HSE06-D3(BJ)//r2SCAN+rVV10 run on a-Al2O3 (7.2 OH/nm²), reaction O-H* + MoO2Cl2 → O-MoO2Cl* + HCl at a full inhibitor layer of HCOOH (bound by HCOOH + OH* → CHO2* + H2O; 4.5 per nm²), 1.11 nm² cell (remark: not checked against measurements; an unconfirmed saddle; one patch of a glass that a learned potential made; the slab has a lower form) finished: transition-state energy (relative to the separated reactants) = 0.60 eV, activation barrier (from the adsorbed state) = 1.70 eV
LAK on r2SCAN geometries run on amorphous InGaZnO4 of low density (5.24 g/cm³), Zn atom (bonded to 4 O at 1.90 to 2.13 Å), defect-free, quenched sample 6 (remark: such values missed their lab check; a learned potential made the glass) finished: quadrupole coupling C_Q of ⁶⁷Zn = 27.0 MHz
scalar-relativistic r2SCAN run on pair of neutral K and Pd atoms in vacuum, lowest electronic state found, the interaction energy over the bare nuclei's repulsion (remark: not checked against measurements) finished: screening function (2 Å apart) = -6.5e-05, screening function (2.2 Å apart) = -0.000194
RPBE//rev-vdW-DF2 run on surface reaction AlCl(ads) → Al(ads) + Cl(ads) on Al/Sc-terminated Al3Sc(111) finished: activation barrier from the adsorbed reactant = 0.49 eV, energy of the transition state relative to the gas-phase reactant = -1.31 eV
ωB97X-D3(BJ) run on gaseous In(allyl)3⁺, doublet, cation of: tris(allyl)indium finished: Hirshfeld charge on the In atom = 0.69 e, least positive Hirshfeld charge on one allyl ligand = 0.00 e, most positive Hirshfeld charge on one allyl ligand = 0.31 e, Hirshfeld spin population on the In atom = 0.08, lowest Hirshfeld spin population on one allyl ligand = 0.01, highest Hirshfeld spin population on one allyl ligand = 0.9
transition-state theory on r2SCAN-D4//ωB97M-V run on the gas-phase reaction MoOCl4 + NH3 → MoOCl3(NH2) + HCl (remark: not checked against measurements; the barrier from the reactants' complex may be much higher) finished: log10 of the rate per molecule in s⁻¹ under 100 Pa of the co-reactant (200 °C) = -3.7, log10 of the rate per molecule in s⁻¹ under 100 Pa of the co-reactant (300 °C) = -2.7, log10 of the rate per molecule in s⁻¹ under 100 Pa of the co-reactant (400 °C) = -1.9
ωB97X-D3(BJ) run on gaseous BiMe⁻, doublet, anion of: methylbismuth finished: zero-point energy = 0.920 eV, lowest harmonic wavenumber = 421 cm-1, highest harmonic wavenumber = 3122 cm-1
ωB97M-V/SMD//B3LYP-D4 run on first intermediate in the aqueous cleavage of the Ge-Ge bond of Ge(OH)3-GeH3 (a cluster model of germanium) by HF2⁻, 3 further explicit waters, etchant at 1 mol/L, associative path; at this point: adduct finished: Ge-Ge Wiberg bond order (bond to the leaving group) = 0.90, intrinsic atomic orbital charge on the central Ge = 1.37 e, intrinsic atomic orbital charge on the leaving Ge = 0.24 e, Ge-F Wiberg bond order (new bond) = 0.40
DFT-r2SCAN run on one added water molecule (whole or as two hydroxyls) in amorphous Ga-Zn oxide (Ga:Zn = 1:1), at a site beside a void where it rests at charge 0 as two hydroxyls, with O bonded to Zn at 1.96 Å, Zn at 2.02 Å, Zn at 2.14 Å, and O bonded to Zn at 1.95 Å, Zn at 1.99 Å, Zn at 2.35 Å (remark: a learned potential made the glass; not checked against measurements, and a related check on crystals missed; one site in one model) finished: energy as two hydroxyls less that as the whole molecule = -0.12 eV
transition-state theory on r2SCAN+rVV10 run on amorphous Si3N4 with 4.3 NH2 and 4.3 NH per nm², reaction N-H* + MoOF4 → N-MoOF3* + HF at a full inhibitor layer of acetic acid (bound by AcOH + NH2* → C2H3O2* + NH3; 4.3 per nm²), less one molecule per cell,, 1.16 nm² cell, gas at 10 Pa (remark: not checked against measurements; its edge-sharing tetrahedra may be unusually reactive; one patch of a glass that a learned potential made; the slab has a lower form; with estimated vibrations) finished: Arrhenius activation energy of the reaction from the adsorbed state (400 °C) = 1.12 eV, log10 of the prefactor of the reaction from the adsorbed state in s⁻¹ (400 °C) = 13.2, log10 of the rate constant of the reaction from the adsorbed state in s⁻¹ (400 °C) = 4.9, log10 of the reverse rate constant in s⁻¹ (400 °C) = 7.4, Arrhenius activation energy of desorption of the gaseous product (400 °C) = 0.52 eV, log10 of the prefactor of desorption of the gaseous product in s⁻¹ (400 °C) = 14.2
r2SCAN+rVV10 run on La-doped, O-deficient tetragonal Hf0.5Zr0.5O2 (P42/nmc) with La on 6.25% of cation sites and compensating vacancies on 1.56% of O sites, clamped to the polar phase's (111) plane at -1% biaxial strain, in its own lowest orientation, one quasi-random Hf15Zr15La2O63 cell (remark: the tetragonal cell is distorted, and is tetragonal only on average) finished: mean Born effective charge of La = 4.28 e, mean Born effective charge of Hf = 5.26 e, mean Born effective charge of Zr = 5.34 e, mean Born effective charge of O = -2.66 e
transition-state theory on ωB97M-V//r2SCAN+rVV10 run on Ge(100)-(2×1):H with one H per dimer atom, reaction Ge-H* + SiH3Me → Ge-SiH2Me* + H2 (SiH3Me = methylsilane), 1.28 nm² cell, gas at 10 Pa (remark: not checked against measurements; other bonds change too) finished: log10 of the rate constant of desorption of the gaseous product in s⁻¹ (250 °C) = 12.5